Calculated properties

- rhombohedral Ni3Se2 (01-12) grown on rhombohedral SrZrN2 (10-14): r2SCAN+rVV10 shortest nearest-neighbour distance across the interface 2.89 Å, interfacial dipole 1.72 eV